Simulation summary

Within r2SCAN meta-GGA, cubic AgCl$_6$Cs$_2$Sb is found to have a hole effective mass (harmonic mean over directions) of 0.410 m₀. Within DFT (PBEsol), Ca3PbSe4 (space group Pm-3m) is found to have a hole effective mass (harmonic mean over directions) of 0.104 m₀, a shear modulus (VRH average) of 31.56 GPa, a Young's modulus E in the Hill approximation of 78.98 GPa, a maximum zone-centre vibrational frequency of the computational cell of 179.4 1/cm, a ν (Hill average) of 0.251 and an isotropic aggregate V$_P$ of 4.321 km s⁻¹. Within WC, O3-NaO$_2$Rh (biaxially strained by -3% in the (0001) plane) is found to have a hole effective mass (harmonic mean over directions) of 3.200 m₀, an E$_{strain}$ of 18.85 meV atom⁻¹ and an average of the two in-plane principal stresses (tension taken as positive) of -9.422 GPa. BrCu (space group P6$_3$mc, #186) was studied in TPSS, where its hole effective mass (harmonic mean over directions) equals 0.602 m₀. As measured, BrCu (F-43m) has a hole mass of 1.4 m_e (weighted average). Within DFT (PBE), Ca$_4$OS$_3$ (space group Pm$\bar{3}$m, #221) is found to have a hole effective mass (harmonic mean over directions) of 0.749 m₀. Within AM05, KSbZn (space group P$\bar{6}$m2, #187) is found to have a hole effective mass (harmonic mean over directions) of 0.119 m₀. Within PW91, TeZn (space group F$\bar{4}$3m, #216) is found to have a hole effective mass (harmonic mean over directions) of 0.179 m₀. Experimentally, TeZn (F-43m) has a hole mass of 0.65 m_e (zincblende). Within r2SCAN meta-GGA, zinc-blende SZn is found to have a hole effective mass (harmonic mean over directions) of 0.399 m₀. In experiments on it, the hole mass is 0.59 m_e (zincblende, 300 K). Within DFT-LDA, K$_7$NaS$_4$ (space group P$\bar{4}$3m, #215) is found to have a hole effective mass (harmonic mean over directions) of 2.774 m₀ and an enthalpy of mixing ΔH$_{mix}$ from the Fm$\bar{3}$m end members Na$_2$S and K$_2$S of 17.44 meV atom⁻¹. Within GLLB-SC, O$_4$SiSn (space group I$\bar{4}$, #82) (-2.4% [001] uniaxial strain) (remark: doubtful) is found to have a hole effective mass (harmonic mean over directions) of 5.158 m₀. Within DFT (PBEsol), GaN$_2$Sc (space group P3m1, #156) (biaxially strained by -2% in the (0001) plane) (remark: doubtful) is found to have a hole effective mass (harmonic mean over directions) of 5.210 m₀. rock-salt CaO (space group Fm-3m) (at 4 GPa) was studied in r2SCAN meta-GGA, where its hole effective mass (harmonic mean over directions) equals 0.866 m₀. Al$_6$NP$_5$ (space group P31m, #157) was studied in optB88-vdW, where its hole effective mass (harmonic mean over directions) equals 0.447 m₀. Within GLLB-SC, akimotoite (MgO$_3$Si) (space group R$\bar{3}$, #148) (under 6 GPa pressure) (remark: doubtful) is found to have a hole effective mass (harmonic mean over directions) of 2.723 m₀. Na4IBr3 (space group Pm-3m) was studied in TPSS, where its hole effective mass (harmonic mean over directions) equals 0.986 m₀ and its enthalpy of mixing ΔH$_{mix}$ from the Fm$\bar{3}$m end members NaI and NaBr equals 19.61 meV atom⁻¹. Within GFN1-xTB (tight binding), GeSi$_3$ (space group P3m1, #156) (-0.5% [0001] uniaxial strain) is found to have a hole effective mass (harmonic mean over directions) of 0.317 m₀, an E$_{strain}$ of 0.261 meV atom⁻¹ and a σ (uniaxial, tension positive) of -0.750 GPa.